- (110)-oriented tetragonal lanthanum carbide surface, 11.2 Å slab: GGA-PBE mean distance to the nearest neighbour 1.745 Å, distance between the film's outermost nuclei 8.463 Å, shortest distance between two atoms 1.291 Å
- FeCl3, Hf substituting for Fe in a sheet, 1 in 8: LAK work function 6.35 eV
- disodium selenate [Fddd], neutral native Na interstitial, 28-atom supercell: GGA-PBEsol net spin moment of the cell 1 μB, largest spin moment on one atom 0.267 μB
- PtNi$_{3}$Al$_{4}$ [C2/m], substitutional Pb on the Pt site, substitution level 1/4: GGA-PBEsol lattice constant a 5.940 Å, lattice constant b 11.73 Å, lattice constant c 2.936 Å, mean distance from the doped site to its 14 nearest neighbours 2.838 Å, change in volume per atom 3.160 %
- MnFe$_{2}$Co$_{3}$P$_{3}$ [Amm2]: PET-OMat-S (machine-learned potential) bulk modulus 199 GPa
- Si3GeSn2 [Imm2]: GGA-PBEsol energy of formation 0.12 eV/atom
- TiVO4 [Pmn21], (010) surface, 7.4 Å film: HSE06+D3(BJ)-ATM net moment 0.17 μB/atom
- In$_{2}$TeSe [P6$_{3}$mc], substitutional Cd on the In site (next to 1 In and 3 Se), substitution level 1/16: r²SCAN+D3(BJ) lattice constant a 4.191 Å, lattice constant c 17.19 Å, mean distance from the doped site to its 4 nearest neighbours 2.705 Å, change in volume per atom -1.116 %